DFT results

* YScNiRu (P4mm): r2SCAN electronic DOS at the Fermi energy 0.36 per eV per atom
* SrCa2ZnN (P4/mmm): r2SCAN+rVV10 intensity reflection coefficient at 450 nm 36 %, intensity reflection coefficient at 550 nm 25 %, intensity reflection coefficient at 633 nm 23 %, intensity reflection coefficient at 650 nm 24 %
* Ca2AgGeSi2 (Fmmm): r2SCAN ε_2 at 0.5 eV excluding the intraband (Drude) term 8.0, ε_2 at 0.75 eV excluding the intraband (Drude) term 11, ε_2 at 1 eV excluding the intraband (Drude) term 19, ε_2 at 1.25 eV excluding the intraband (Drude) term 13, ε_2 at 1.5 eV excluding the intraband (Drude) term 9.1, ε_2 at 2 eV excluding the intraband (Drude) term 13
* SnP2O7 (P21/c): r2SCAN elastic stiffness constant C46 6.8 GPa
* C5H11N (P21/c): r2SCAN+rVV10 electron band mass 1.70 m_0
* TaMoSe4 (P-6m2): r2SCAN+rVV10 lightness (L*) 68, a* (CIELAB colour) -3, b* -5, chroma (C*_ab) 6
* C16H18FN (C2): r2SCAN+rVV10 average volume per atom 9 Å³/atom
* Ti3Mn2Al3 (Immm): r2SCAN shortest Mn–Al bond length 2.66 Å, shortest Ti–Mn bond length 2.68 Å, shortest Ti–Al bond length 2.81 Å